beryllium telluride (BeTe) (No. 216), tensile axis ∥ [110], all other σij = 0 by r2SCAN meta-GGA => length of the most stretched Be–Te bond at 27.5% tensile strain 2.809 angstrom, length of the most stretched Be–Te bond at 30% tensile strain 2.848 angstrom, length of the most stretched Be–Te bond at 32.5% tensile strain 2.888 angstrom
clean (-111)-oriented monoclinic HfO2 surface, N atom (in C4H12HfN2; bonded to 2 C and Hf) of the adsorbed product of the step Hf(NMe2)3* → Hf(NMe2)2* + NMe2* (earlier: Hf(NMe2)4 dissociates at its bond to NMe2), θ = 0.76 nm⁻² by r2SCAN ΔSCF on r2SCAN+rVV10 geometries (remark: its lab check passed, but had no case like this; the product may have lower forms) => N 1s binding energy (referenced to the vacuum level of the adsorbate-free surface, calibrated to one measured line) 402.75 eV
gas-phase reaction W(OH)3Br2 + H2O → W(OH)4Br + HBr by CCSD(T)//ωB97X-D3(BJ) (remark: the same calculation in ωB97M-V missed its lab check on transition metals' reaction enthalpies; strong spin-orbit coupling is left out) => reaction enthalpy ΔHr (298 K) 15.3 kJ/mol
zirconium boride (ZrB2) (No. 191), AlB2-type crystal, [0001] tensile test, cell otherwise free to relax by r2SCAN meta-GGA => small-strain Young's modulus 395 GPa
near-interface In_Hf in an a-HfO2/a-InGaZn4O7 stack, at a depth of 2.6 Å in amorphous HfO2 from interface 1, 7-fold coordinated by O by HISS (remark: one site in one model; includes a wider rearrangement of the stack; involves a charge at which the stack's own anions bond to each other; the same calculation in HSE06 missed its lab check) => effective Hubbard correlation energy U of the defect at charge 0 -0.32 eV
amorphous In-Ga oxide (In:Ga = 1:1), O atom (bonded to 1 In and 2 Ga; 3.19 Å from the defect) at an O vacancy holding two H (charge +2; as one H on metal and a hydroxyl; the missing O was bonded to 3 Ga; nearest metals Ga at 1.9 Å, Ga at 2.0 Å, Ga at 2.4 Å, In at 3.3 Å and Ga at 3.3 Å) by HSE06 on r2SCAN geometries (remark: such values missed their lab check; a learned potential made the glass) => ¹⁷O C_Q 3.96 MHz
reaction MoO(acac)2(OH)* → MoO2(acac)2* + H* on Mo(321), acac: acetylacetonate by harmonic transition-state theory on r2SCAN+rVV10//rev-vdW-DF2 (remark: the same calculation in rev-vdW-DF2 missed its lab check on barriers; a lower minimum than the products' lies just after the saddle) => log10 of the reverse rate constant in s⁻¹ at 300 °C, per site at unit coverages 2.8
fluorinated α-Al2O3(0001), with 10.2 F per nm², reaction Al(acac)* + F* + Sn(acac)2(g) → Al(acac)2* + SnF(acac)(g) at a top Al atom (originally bonded to 3 F and 3 O), in a rebuilt form of the surface, 1.37 nm² cell by HSE06-D3(BJ)//r2SCAN+rVV10 (remark: not checked against measurements; crowded by its periodic images; the surface has many rebuilt forms, and lower ones may exist) => reaction energy of the ligand's uptake -0.77 eV
unmodified tantalum (110), ordered monolayer of the phosphonic acid C12H11O3P (R-PO(OH)2 → RPO3H* + ½ H2, R = biphenyl-4-yl) by BEEF-vdW on rev-vdW-DF2 geometries (remark: not checked against measurements; a small difference, which magnifies errors; at one density or more, a proton has passed between the heads, so the equation gives their average form) => differential reaction energy per molecule from 4.35 to 5.21 molecules/nm² (negative = favorable) 2.1 eV
a-InGaZnO (In:Ga:Zn = 3:1:1), O atom (bonded to 2 In and 2 Zn; 3.27 Å from the defect) at an O vacancy with one H 3.6 Å away (charge -1; as H on metal; the missing O was bonded to 2 In and 1 Zn; the metals nearest to the vacant site are In at 1.6 Å, In at 2.1 Å, In at 2.2 Å, Zn at 2.6 Å and Zn at 3.1 Å) by HSE06 on r2SCAN geometries (remark: such values missed their lab check; a learned potential made the glass; it may ionize in a larger cell; metals trap two of the electrons, and in HSE06 such forms are almost never as stable as charge +1) => ¹⁷O C_Q -2.76 MHz
alpha-quartz SiO2 (P3221), Ge on Si's site next to Mg on Si's site, in its lowest form at each charge by DD-r2SCAN (remark: its two charges lie on unlike sites or axes; not checked against measurements) => (0/-) level relative to the valence band maximum 3.63 eV
amorphous In-Ga-Zn oxide (In:Ga:Zn = 4:1:1), In atom (bonded to 5 O; to 6 O without the defect; 2.76 Å from the defect) at an O vacancy holding one H (charge +1; as H on metal; the missing O was bonded to 4 In; nearest metals In at 2.1 Å, In at 2.2 Å, In at 2.3 Å, In at 2.8 Å and In at 3.8 Å) by r2SCAN meta-GGA (remark: not checked against measurements; a learned potential made the glass; without the cell's charged background, about 0.2 eV higher per unit of positive charge; with the core hole its sign may differ) => initial-state In 1s core-level shift (CLS) from the mean In binding energy in the defect-free film -0.06 eV, In 1s binding energy shift without final-state effects, relative to the same atom in the absence of the defect 0.26 eV
Ti_5 cluster supported on a MoS2 monolayer, most stable cluster geometry obtained, surface reaction not included by r2SCAN+rVV10 (remark: this method missed its lab check; the intact adatom is only metastable; rests on an intact structure that is metastable against reacting with the surface) => average adatom–adatom binding energy per atom of the cluster, isolated-adatom reference (positive = attractive) 1.11 eV, energy to remove one atom from the cluster as an isolated adatom 1.41 eV
gaseous Al(NMe2)2, name: bis(dimethylamido)aluminium by G0W0@ωB97X-D3(BJ)//ωB97X-D3(BJ) (remark: not checked against measurements) => EB of occupied level 13 (numbered from the HOMO, degenerate levels grouped) 16.3 eV, EB of occupied level 14 (numbered from the HOMO, degenerate levels grouped) 20.0 eV, EB of occupied level 15 (numbered from the HOMO, degenerate levels grouped) 22.7 eV, EB of occupied level 16 (numbered from the HOMO, degenerate levels grouped) 27.2 eV
orthorhombic germanium(II) selenide, palladium in an interstitial position, best-case growth conditions for incorporation, μ_Pd = -0.91 eV with the elemental standard state as zero by r2SCAN+rVV10 with HSE06 band edges (remark: a lower state may be missing; not converged with the cell's size; not checked against measurements) => charge-state -1 formation energy (EF at the VB maximum) 2.75 eV
the reaction cyclo[CCCHCCH(O)CH]* → CHCCCHCCHO* on Ir(100) by harmonic transition-state theory on RPBE//rev-vdW-DF2 => base-10 logarithm of the forward reaction rate constant in s⁻¹ at 200 °C 7.8, base-10 logarithm of the forward reaction rate constant in s⁻¹ at 300 °C 8.9, base-10 logarithm of the forward reaction rate constant in s⁻¹ at 400 °C 9.7, 300 °C reverse rate constant, log10(k/s⁻¹) -6.8
F on O's site in amorphous In-Ga-Zn oxide (In:Ga:Zn = 1:4:1), at an O site originally bonded to Ga at 1.81 Å, Ga at 1.87 Å, Zn at 1.94 Å by r2SCAN meta-GGA (remark: a learned potential made the glass; not checked against measurements; one site in one model) => Fermi level, counted upwards from the conduction band minimum, at which the ion takes two electrons and parts into a neutral O vacancy and a distant ion (charge +1) 0.49 eV
β-gallium sesquioxide, substitutional zinc impurity at the gallium site adjacent to hydrogen in an interstitial position, charge +1, spin 1/2, on the Ga site with 4 O at a mean 1.84 Å, about C1 symmetry, nucleus: Zn with 4 O at 1.84 to 2.04 Å, part of the defect, 2.01 Å from the atom with the most spin by r2SCAN on HSE06 geometries => ⁶⁷Zn electric quadrupole coupling e²qQ/h -34.0 MHz, spin-up minus spin-down electron count in the atom's Voronoi cell 0.012 electrons
fluorine incorporated substitutionally at one lattice site 5.2 Å into ferromagnetic nickel from its (100) surface by rev-vdW-DF2 => signed vertical distance of F above the clean slab's top atoms -4.94 angstrom, shift of F from its lattice site 0.46 angstrom, shortest F–Ni distance 2.16 angstrom, q_Bader(F) -0.70 e, change in the total magnetic moment of the slab -0.1 μ_B, Δr_max (host atoms) 0.07 angstrom
carbon (C) (No. 227), substitutional boron adjacent to hydrogen in an interstitial position, spin magnetic moments of 0 and 1 μB in charge states 0 and -1, respectively by HISS (remark: the pair isn't bound at some charges) => mass-weighted structural difference ΔQ = (Σ mi ΔR_i²)^½ between charge states 0 and -1 2.50 amu^½ Å, ΔR_max between charge states 0 and -1 1.18 angstrom
an extra Rh atom in amorphous SiOₓ with x = 1.5, charge 0, mean over cells by r2SCAN+rVV10 on r2SCAN geometries (remark: not checked against measurements; the glass is a bond-switching model) => effective migration barrier over 10 Å, measured from the lowest site 2.22 eV
SiH2I2* → SiHI2* + H* on the Si-terminated NbSi2(10-12) surface with 7.8 CH3O/nm² preadsorbed, slab cell with a surface area of 1.53 nm² by harmonic transition-state theory on rev-vdW-DF2 (remark: this method missed its lab check on clean surfaces' barriers; the barrier may be too high, as the path starts above the reactants' lowest state; the surface itself rearranges; the layer rearranges into a higher form than its reference, and a lower one may exist; the barrier may be too low, as DFT didn't follow the whole path) => log₁₀ of the reaction probability per gas-surface collision at 300 °C, without blocking by the layer -13.0
β-Si3N4(0001) with 6.0 OH and 6.0 NH per nm², Al atom (bonded to 3 Cl, and to O of the surface) of intact adsorbed AlCl3, coverage 0.67 per nm² by HSE06 ΔSCF on r2SCAN+rVV10 geometries (remark: not checked against measurements; the surface is metastable, as it has a lower form; a bond of the surface opens) => Al 2p3/2 CLS relative to Al coordinated to 3 Cl in an isolated AlCl3 molecule -2.34 eV
a-InGaZnO (In:Ga:Zn = 3:2:1), O atom (bonded to 4 In at 2.09 to 2.30 Å), non-defective cell, melt-quench realization 8 by r2SCAN with semicore states (remark: such values missed their lab check; a learned potential made the glass) => ¹⁷O C_Q 2.80 MHz
aluminium nitride (AlN), substitutional carbon impurity at the nitrogen site adjacent to a substitutional sulfur impurity at the nitrogen site, charge +1, spin 1/2, about Cs symmetry, nucleus: S with 4 Al at 2.21 to 2.30 Å, part of the defect, 2.96 Å from the atom with the most spin by r2SCAN on HSE06 geometries => ³³S NQCC -3.99 MHz, spin-up minus spin-down electron count in the atom's Voronoi cell 0.075 electrons
aqueous-phase Si–Ge bond scission in the SiGe cluster model Si(GeH3)(OH)2-GeH3 by HF in the presence of HCl, with 3 extra water molecules treated explicitly, 1 mol L⁻¹ preassembled etchant, via an associative pathway by ωB97M-V/SMD//B3LYP-D4 (remark: this method missed its lab check) => ΔEel of INT3 relative to the separated reactants, bond broken and new group on the center -14.5 kJ/mol, electronic energy of transition state 4 (2 H transfers) vs. separated reactants -8.1 kJ/mol
ruthenium monosilicide (RuSi) (No. 221), germanium diffusing by the vacancy mechanism, Si-site substitutional–vacancy pair, vacancy also on the Si site by optB86b-vdW on r2SCAN geometries (remark: the same calculation in r2SCAN missed its lab check) => extrinsic diffusion activation energy (fixed vacancy concentration) 1.71 eV
Ta substituting for Al at the Σ3 (111)[1-10] symmetric tilt grain boundary in CsCl-type RuAl, one solute atom per 0.62 nm² by RPBE (remark: not checked against measurements; the fracture surfaces are metastable) => effect of solute on work of separation, per solute atom, Rice-Wang (positive = cohesion-enhancing, negative = embrittling), ground-state solute site on either fracture surface -0.62 eV
an intermediate of the gas-phase ligand exchange WO(CH3)3F + Al(CH3)3 → WO(CH3)4 + Al(CH3)2F, singlet, with both the old and the new bonds by ωB97X-V => length of the W–F bond that is cleaved in the reaction 2.21 angstrom, Mayer bond order of the W–F bond broken in the reaction 0.32, length of the Al–C bond that is cleaved in the reaction 2.12 angstrom, Mayer bond order of the Al–C bond broken in the reaction 0.59, W-C internuclear distance for the bond formed in going from reactants to products 2.47 angstrom, MBO(W–C) for the bond formed during the reaction 0.56
the reaction SiFCH3* → SiCH3* + F* on Mo/Si-terminated tetragonal MoSi2(110) by harmonic transition-state theory on optB88-vdW//rev-vdW-DF2 (remark: the same calculation in rev-vdW-DF2 missed its lab check on barriers) => base-10 logarithm of the forward reaction rate constant in s⁻¹ at 200 °C 6.8, base-10 logarithm of the forward reaction rate constant in s⁻¹ at 300 °C 7.8, base-10 logarithm of the forward reaction rate constant in s⁻¹ at 400 °C 8.4, log10 of the reverse rate constant in s⁻¹ at 300 °C, per site at unit coverages 8.3
MgZnO2 (Pmc21), interstitial Cu, an ordered alloy by HSE06 hybrid DFT (remark: a lower state may be missing; this method missed its lab check) => max. stable charge state q 2 e, lowest stable charge state q 0.00 e
amorphous In-Ga-Zn oxide (In:Ga:Zn = 1:1:4), Zn atom (neighbours O at 1.87, 1.92 and 2.00 Å; nearest metal Ga at 2.64 Å; 4.89 Å from the defect) at an O vacancy holding one H (charge 0; as H on metal; the missing O was bonded to 2 Ga and 2 Zn; nearest metals Ga at 1.8 Å, Zn at 1.8 Å, Zn at 2.5 Å, Ga at 2.6 Å and Zn at 3.3 Å) by HSE06 on r2SCAN geometries (remark: not checked against measurements; a learned potential made the glass; it may ionize in a larger cell; the isotropic part lacks core polarization; this form is never the stable one in HSE06) => zinc-67 isotropic hyperfine constant 113 MHz, ⁶⁷Zn hyperfine tensor eigenvalue closest to zero 103 MHz, ⁶⁷Zn hyperfine tensor eigenvalue of second-largest magnitude 104 MHz, largest-magnitude ⁶⁷Zn A-tensor principal component 133 MHz